Formula, Space group, Case, Method, Remark, Principal value of A(⁶⁹Ga) closest to zero [MHz], Middle principal value of A(⁶⁹Ga) by magnitude [MHz], Largest-magnitude principal value of the ⁶⁹Ga hyperfine tensor [MHz]
wurtzite gallium mononitride, -, "point defect Ni(i), charge +1, spin 1/2, about Cs symmetry, nucleus: Ga with 4 N at 1.94 to 1.95 Å, 3.92 Å from the atom with the most spin, mean of 2 alike", HSE06 hybrid DFT, the isotropic part lacks core polarization, 51.2, 51.3, 63.5
beta-Ga2O3, C2/m, "vacancy of Ga, charge -1, spin 1, on the Ga site with 4 O at a mean 1.84 Å, about C2h symmetry, nucleus: Ga with 6 O at 1.97 to 2.03 Å, part of the defect, 3.72 Å from the atom with the most spin", HSE06 hybrid DFT, the isotropic part lacks core polarization, -1.07, -2.18, -2.22
monoclinic InGaZnO4 (indium gallium zinc oxide), "P2/m, #10", "Al(Zn)–Va(Zn) center, Ga and Zn ordered in rows, charge 0, spin 1/2, about C1 symmetry, nucleus: Ga with 4 O at 1.87 to 1.88 Å, 2.36 Å from the atom with the most spin", HSE06 hybrid DFT, this charge is never the stable one; the isotropic part lacks core polarization, -66.8, -69.6, -71.4